First-principles data

We ran r2SCAN+rVV10 on I4/mmm ZrAl3(001)/Fm-3m CdF2(111) and found that its shortest distance across the interface is 1.76 Å and its interface dipole potential step ΔV is -0.275 eV.
When the GaAs0.5Sb0.5/AlAs0.4375Sb0.5625 interface, coherently strained to (001)-oriented InP is calculated with HSE06 + spin-orbit coupling, the conduction band step from the first layer to the second layer is 0.366 eV, the valence band step from the second layer to the first layer is 0.373 eV, the calculated energy gap of the first layer is 0.741 eV and the calculated energy gap of the second layer is 1.48 eV.
We ran DFT (r2SCAN) on tetragonal Cu2Zr2La2O (I4/mmm, no. 139) and found that its B_0 is 91 GPa.
We ran r2SCAN+rVV10 with HSE06 band edges on P2_1/m MoTe2(001)/Fm-3m SrS(100) (remark: this method failed a lab check: a barrier's change between two metals on one substrate) and found that its φ_Bn is 2.69 eV and its φ_Bp is 0.730 eV.
We ran r2SCAN+rVV10 on P6_3/mmc Ti2GaC(0001)/P-31m CaSb2O6(10-11) and found that its shortest distance across the interface is 1.84 Å and its interface dipole potential step ΔV is 0.0955 eV.
We ran r2SCAN+rVV10 with HSE06 band edges on the CoAl(110)/Sr-terminated orthorhombic perovskite-type SrZrO3(101) interface and found that its φ_Bn is 1.45 eV.
When P63mc CdSe(11-20) on P42/nmc ZrO2(001) is calculated with r2SCAN+rVV10 with HSE06 band edges, the valence band step from the substrate to the film is 2.39 eV and the conduction band step from the substrate to the film is -1.84 eV.
When rhombohedral BeB12N2 (R-3m, no. 166) is calculated with DFT (r2SCAN), the ion-clamped dielectric constant (r²SCAN) is 6.41.
When a film of Fm-3m HfO2(111) on Imma Zn2SnO4(101) [spinel (111)] is calculated with r2SCAN+rVV10 with HSE06 band edges, the valence band step from the substrate to the film is -2.44 eV and the conduction band step from the substrate to the film is 0.174 eV.
When F-43m GaP(110) on Cc Cu2SnS3(010) is calculated with r2SCAN+rVV10, the work of separation is 1.73 J/m2, the shortest distance across the interface is 2.23 Å and the interface dipole potential step ΔV is -0.391 eV.
When RbScSiO4 (I-4) is calculated with DFT (r2SCAN), the calculated direct band gap is 4.89 eV.
When amorphous HfO2 with a PtSb overlayer is calculated with DFT (r2SCAN) (remark: a learned potential made the glass; this method failed a lab check: effective work function on HfO₂), the effective workfunction Φ_eff is 4.76 eV.
We ran HSE06 + spin-orbit coupling on the In0.5Al0.375Ga0.125As/GaAs0.5Sb0.5 interface, coherently strained to (001)-oriented InP and found that its conduction band step from the first layer to the second layer is 0.116 eV, its valence band step from the second layer to the first layer is -0.569 eV, its calculated energy gap of the first layer is 1.19 eV and its calculated energy gap of the second layer is 0.741 eV.
We ran r2SCAN+rVV10 on Fm-3m LaSb(100)/Fm-3m KH(100) and found that its shortest distance across the interface is 2.59 Å and its interface dipole potential step ΔV is 2.63 eV.
When P4/nmm SnO(001)/P2_1/c La2Si2O7(011) is calculated with r2SCAN+rVV10, the work of separation is 0.315 J/m2, the shortest distance across the interface is 3.19 Å and the interface dipole potential step ΔV is 0.976 eV.
When PdSn5O12 (P2/m) is calculated with DFT (r2SCAN), the ρ is 6.95 g/cm^3, the formation energy with respect to competing phases is 14 meV per atom and the atomisation energy per atom is 4.65 eV atom⁻¹.
We ran r2SCAN+rVV10 on trigonal Co2Y3Te2 (P-3m1, no. 164) (remark: the crystal is unstable) and found that its exothermicity of the reaction with Mg(s) is 0.06 eV per Mg atom.
When Fm-3m ScSb(100)/Fm-3m LiI(100) is calculated with r2SCAN+rVV10, the shortest distance across the interface is 2.87 Å and the interface dipole potential step ΔV is 0.841 eV.
We ran r2SCAN+rVV10 on R-3c Al2O3(11-23)/Cmc2_1 Ge2ON2(110), fit 2 and found that its work of separation is 1.73 J/m2, its shortest distance across the interface is 1.79 Å and its interface dipole potential step ΔV is -0.522 eV.
When a film of Fm-3m NaBr(100) on I4/mmm Sm2O2Te(103) is calculated with r2SCAN+rVV10 with HSE06 band edges (remark: 4f levels left out), the valence band step from the substrate to the film is -3.05 eV and the conduction band step from the substrate to the film is 0.267 eV.
We ran r2SCAN+rVV10 on Fm-3m BaF2(111)/P-3m1 SnSe2(0001) and found that its work of separation is 0.232 J/m2, its shortest distance across the interface is 3.07 Å and its interface dipole potential step ΔV is -0.139 eV.
We ran r2SCAN+rVV10 on Cmcm ZrSi2(010)/Fm-3m GeTe(100) and found that its shortest distance across the interface is 2.60 Å and its interface dipole potential step ΔV is -0.704 eV.
When Ni2Si on a BeTe(110) substrate is calculated with DFT (r2SCAN), the interface energy is 1.71 J/m2.
We ran G0W0 from r2SCAN (with r2SCAN's spin-orbit coupling added) on Mg4As2O9 (P-3c1) and found that its calculated lowest direct G₀W₀ quasiparticle gap including SOC is 6.64 eV and its calculated G₀W₀+SOC gap difference E_g(direct) − E_g(fundamental) is 0.05 eV.